## amorphous-phase Ga2O3, O atom (bonded to 3 Ga; 2.66 Å from the defect) at an O vacancy holding one H (charge +1; as H on metal; the missing O was bonded to 4 Ga; nearest metals Ga at 1.8 Å, Ga at 2.1 Å, Ga at 2.2 Å, Ga at 2.3 Å and Ga at 3.4 Å)
r²SCAN results
remark: such values missed their lab check; a learned potential made the glass
NQCC C_Q for ¹⁷O: 5.57 MHz
EFG asymmetry parameter η: 0.46

## In-Ga-Zn oxide (amorphous, 2:2:1 metal atomic ratio), O atom (bonded to 1 In and 2 Zn; 3.61 Å from the defect) at interstitial H (charge -1; as a hydroxyl; nearest metals In at 2.5 Å, Zn at 2.5 Å, In at 2.9 Å, Zn at 3.0 Å and In at 3.2 Å)
r²SCAN results
remark: such values missed their lab check; a learned potential made the glass; metals trap two of the electrons, and in HSE06 such forms are almost never as stable as charge +1; includes a lasting rearrangement of the glass
NQCC C_Q for ¹⁷O: 3.59 MHz
EFG asymmetry parameter η: 0.36

## amorphous-phase InGaZnO4, O atom (bonded to 1 Ga and 3 Zn; 2.77 Å from the defect) at interstitial H (charge -1; as a hydroxyl; nearest metals Zn at 2.4 Å, Zn at 2.4 Å, Zn at 2.4 Å, Zn at 2.9 Å and Zn at 3.0 Å)
r²SCAN results
remark: such values missed their lab check; a learned potential made the glass; metals trap two of the electrons, and in HSE06 such forms are almost never as stable as charge +1; includes a lasting rearrangement of the glass
NQCC C_Q for ¹⁷O: 3.10 MHz
EFG asymmetry parameter η: 0.72

## In-Ga-Zn oxide (amorphous, 4:2:3 metal atomic ratio), O atom (bonded to 3 In and 1 Zn; 3.39 Å from the defect) at an O vacancy holding two H (charge +2; as one H on metal and a hydroxyl; the missing O was bonded to 3 In; nearest metals In at 2.0 Å, In at 2.2 Å, In at 2.2 Å, Ga at 3.0 Å and Zn at 3.1 Å)
HSE06 on r2SCAN geometries results
remark: such values missed their lab check; a learned potential made the glass
NQCC C_Q for ¹⁷O: -2.98 MHz

## amorphous In-Ga-Zn oxide (In:Ga:Zn = 2:1:1), O atom (bonded to 3 In at 2.04 to 2.17 Å), defect-free, quenched sample 7
HSE06 on r2SCAN geometries results
remark: such values missed their lab check; a learned potential made the glass; the sign means little, as η is near 1
NQCC C_Q for ¹⁷O: -5.18 MHz

## amorphous In-Ga-Zn oxide (In:Ga:Zn = 5:1:3), O atom (bonded to 2 In and 1 Zn; to 3 In and 1 Zn without the defect; 2.37 Å from the defect) at an O vacancy (charge 0; the missing O was bonded to 3 In and 1 Ga; nearest metals In at 2.0 Å, In at 2.1 Å, In at 2.3 Å, Ga at 2.6 Å and In at 3.5 Å)
LAK on r2SCAN geometries results
remark: such values missed their lab check; a learned potential made the glass; it may ionize in a larger cell
NQCC C_Q for ¹⁷O: 4.36 MHz

## amorphous In-Ga-Zn oxide (In:Ga:Zn = 3:2:1), O atom (bonded to 3 In and 1 Ga; 2.52 Å from the defect) at interstitial H (charge -1; as H on metal; nearest metals Ga at 1.8 Å, In at 2.0 Å, Zn at 2.4 Å, In at 2.5 Å and Ga at 2.8 Å)
r²SCAN results
remark: such values missed their lab check; a learned potential made the glass; usually not the lowest form at this charge; includes a lasting rearrangement of the glass
NQCC C_Q for ¹⁷O: 2.14 MHz
EFG asymmetry parameter η: 0.52

## amorphous oxide of In and Zn in the atomic ratio 1:1, O atom (bonded to 1 In and 2 Zn at 1.87 to 2.06 Å), sample 1, generated by quenching, no defect introduced
r²SCAN results
remark: such values missed their lab check; a learned potential made the glass
NQCC C_Q for ¹⁷O: 3.89 MHz
EFG asymmetry parameter η: 0.15